Calculated properties

Within r2SCAN meta-GGA, a Na–vacancy defect pair (NaMg–VO) in periclase (MgO) (q = -1) (remark: leaves out electrons in basins with no nucleus) is found to have a Bader charge of Mg (mean over 4 atoms 2.4 Å from the defect's centre) of 1.63 e, a Bader charge of O (mean over 4 atoms 2.5 Å from the defect's centre) of -1.66 e, a Bader charge of Mg (mean over 5 atoms 3.1 Å from the defect's centre) of 1.66 e, a Bader charge of O (one atom 3.3 Å from the defect's centre) of -1.66 e, a Bader charge of Mg (one atom 3.8 Å from the defect's centre) of 1.67 e and a Bader charge of Mg (mean over 3 atoms 4.4 Å from the defect's centre) of 1.67 e.